Na3FeO4 (I4/mmm) was studied in DFT-HSE06 (remark: not the ground state), where its E_form equals -1.2 eV atom⁻¹.